Computed values

Task: estimate the rev-vdW-DF2 result for C2H6 adsorbed on Al-terminated NiAl(100).
Answer: ΔZPVE on adsorption 0 eV, q_ads (Bader) -0.06 e, ΔWF on adsorption, 1.0 nm² per adsorbate -0.15 eV and upper end of the adsorbate's harmonic vibrational spectrum 3010 cm-1

Q: What does rev-vdW-DF2 give for Ni(dmap)2 adsorbed on Al-terminated Ni2Al3(10-11) (dmap: 1-dimethylamino-2-propoxide)?
A: The ΔZPVE on adsorption is 0.01 eV, the q_ads (Bader) is -3.23 e, the ΔWF on adsorption, 1.93 nm² per adsorbate is -1.13 eV and the upper end of the adsorbate's harmonic vibrational spectrum is 3071 cm-1.